formula & symmetry & system & theory & atomic volume [Å3/atom] \\
\hline
cubic CaSn$_{3}$Te$_{4}$ & Pm$\bar{3}$m & - & PET-OMAD-S (machine-learned potential) & 31 \\
tetragonal AgIn$_{2}$AsS$_{2}$ & I$\bar{4}$m2 & at 4 gigapascals & r2SCAN+rVV10 & 24 \\
tetragonal Mg$_{2}$NaAlTe$_{4}$ & I$\bar{4}$2m & - & r2SCAN meta-GGA & 34 \\
orthorhombic Al$_{2}$In$_{2}$N$_{2}$PAs & Pmm2 & - & TM & 18 \\
monoclinic ZnN$_{6}$ & P2$_{1}$/c & - & r2SCAN+D3(BJ)-ATM & 14 \\
tetragonal Sc$_{2}$NiAl & P4/mmm & - & GGA-PBEsol & 17 \\
orthorhombic Ti$_{6}$Cd$_{2}$Cu & Fmmm & +1.5% uniaxial strain parallel to [010] & HSE06 hybrid DFT & 17 \\
In2AlNAs2 & Cm & - & r2SCAN meta-GGA & 21 \\